First-principles data

Pd2AuTe6 (P-31m)
functional: GGA-PBEsol
volume per atom: 24 Å^3/atom